Simulation summary

We ran AM05 on β-lead dioxide and found that its calculated electronic band gap is 0.00 eV. Measurements on PbO2 (P42/mnm) find an optical gap of 1.7 eV (β).